{"compound": "Ag3SF2", "space_group": "C2/m", "method": "r2SCAN-L", "N(E) within ~0.4 eV of EF [states/eV per atom]": 0.268}
{"compound": "(100)-oriented NbSe4 surface", "space_group": "P4/mcc", "system": "film thickness 11.8 Å", "method": "DFT (PBEsol)", "γ_surf [J/m²]": 0.19}
{"compound": "BaPd2P", "space_group": "I41/amd", "system": "palladium-site silver, 1 in every 16 substituted", "method": "DFT (PBEsol)", "N(E) within ~0.4 eV of EF [states/eV per atom]": 0.353}
{"compound": "SrCaAg2", "system": "(110) film, about 11 Å thick, with Y for the outermost Ca", "method": "hybrid DFT (HSE06)", "work function φ [eV]": 2.71}
{"compound": "SrFeRuO6", "space_group": "P312", "method": "DFT (PBEsol)", "remark": "doubtful", "B0 [GPa]": 107}
{"compound": "Hf2ZrSnS8", "space_group": "C2/m", "method": "rev-vdW-DF2", "cell volume per atom [Å³/atom]": 22.9}
{"compound": "Cu3AsS4", "space_group": "P-43m", "system": "sulfur-site tellurium, 1 in every 16 substituted", "method": "DFT (LDA)", "remark": "doubtful: it includes the strain energy of another functional's geometry", "energy of substitution [eV]": 1.13}
{"compound": "ordered In0.125Ga0.875P0.25As0.75", "space_group": "Cmm2", "system": "arsenic-site antimony (site 3 of 3), 1 in every 12 substituted", "method": "DD-r2SCANH", "calculated widest band gap in the vicinity of the Fermi level [eV]": 1.310, "calculated HOMO-LUMO gap [eV]": 1.310}
{"compound": "Mg2Ag5Cu", "space_group": "Pbam", "system": "neutral Ag-on-Mg antisite, 32-atom cell", "method": "SCAN+rVV10", "N(E) within ~0.4 eV of EF [states/eV per atom]": 0.273}
{"compound": "(001)-oriented Pd6CuAl2 surface", "space_group": "Fmmm", "system": "film thickness 12.1 Å", "method": "DFT (PBEsol)", "work function φ [eV]": 4.84}
{"compound": "Mg2LaPd2", "space_group": "I4/mmm", "method": "hybrid DFT (HSE06)", "calculated bandgap [eV]": 0.00}
{"compound": "LiFeAs2O7", "space_group": "C2", "system": "arsenic-site silicon, 1 in every 6 substituted", "method": "DFT (PBEsol)", "energy of substitution [eV]": -3.84}
{"compound": "NaH3O2", "space_group": "Pbca", "method": "HSE06+D3", "calculated minimum vertical band gap [eV]": 6.277}
{"compound": "YBiO2I2", "system": "iodine-site tellurium (next to 1 Bi, 4 I, 4 O and 4 Y) in a sheet, 1 in every 8 substituted", "method": "DFT (LDA)", "remark": "doubtful", "work function φ [eV]": 6.20}
{"compound": "GaAl2Te3", "space_group": "C2/m", "system": "aluminum-site cadmium (next to 1 Al and 3 Te), 1 in every 12 substituted", "method": "HSE06+D3(BJ)", "remark": "doubtful", "M_tot per cell [μB]": 1}
{"compound": "Ba3Ag8Ga3", "space_group": "P-1", "system": "barium-site lanthanum (17-fold site), 1 in every 6 substituted", "method": "r2SCAN+SOC", "N(E) within ~0.4 eV of EF [states/eV per atom]": 0.474}